First-principles data

DD-r²SCAN gives the P(Si)-P(Si) associate in alpha-quartz SiO2 (No. 154) (total magnetic moment 1 μB for q = +1 and 0 μB for q = 0) (remark: one charge is never the lowest (negative U)) a mass-weighted displacement ΔQ between the charge states (+1/0) of 4.96 amu^½ Å and a largest displacement of an atom between the charge states (+1/0) of 0.70 Å.